DFT results

Crystal, Symmetry, Case, Functional, Remark, Defect formation energy [eV]
tetragonal Ag2La5Zn, #140, "neutral vacancy on the Ag sublattice (V_Ag), 32-atom host supercell, chemical potentials taken from the elemental phases", LDA, doubtful: it includes the strain energy of another functional's geometry, 1.20
Ba2SrB2O6, C2/m, "neutral Ba interstitial, 33-atom cell, from the pure elements", HSE06, doubtful: it includes the strain energy of another functional's geometry, 5.36